When the spinel Dy₂CdS₄(111) surface (outermost layer a half layer of Dy, subsurface Cd, from the bulk band edges) is calculated with r2SCAN+rVV10 (remark: 4f levels left out), the ionisation energy is 4.98 eV.
We ran DFT (r2SCAN) on the Ba₃GeO₅(100) surface (space group I4/mcm) (outermost layer Ba, subsurface 2 O, from the bulk band edges) and found that its ionisation energy is 2.02 eV.
When the Ag₂F₅(001) surface (space group P1̄) (outermost layer F, subsurface F and 2 Ag, from the bulk band edges) is calculated with DFT (r2SCAN), the ionisation energy is 7.98 eV.
When the delafossite CuRhO₂(011̄5) surface (outermost layer a half layer of RhO₂, subsurface Cu, from the bulk band edges) is calculated with DFT (r2SCAN), the ionisation energy is 5.38 eV.
We ran r2SCAN+rVV10 on the Sr₂ZnSbN(100) surface (space group P2₁/m) (outermost layer N, subsurface 2 Sr, from the bulk band edges) and found that its ionisation energy is 2.21 eV.
When the AgAlSeS(010) surface (space group Cc) (outermost layer AgSe, subsurface Al, from the bulk band edges) is calculated with DFT (r2SCAN), the ionisation energy is 6.13 eV.
When the Ba₃Zr₂TiO₉(101̄0) surface (space group P3̄m1) (outermost layer a half layer of O, subsurface BaZrO, 2 O and BaZrO, from the bulk band edges) is calculated with DFT (r2SCAN), the ionisation energy is 6.40 eV.
When the Ag₂InGaS₄(110) surface (space group I4̄) (outermost layer S, subsurface AgIn, from the bulk band edges) is calculated with DFT (r2SCAN), the ionisation energy is 5.97 eV.